With r2SCAN meta-GGA, we obtain for a (110)-oriented surface of VCrMnSi (F-43m) (4.0 Å slab) (remark: doubtful) a WF of 4.53 eV.
With HSE06 hybrid DFT, we obtain for a (010)-oriented surface of SrRhZn (Pnma) (9.0 Å slab) (remark: doubtful: it includes the strain energy of another functional's geometry) a surface energy γ of 0.74 J/m^2.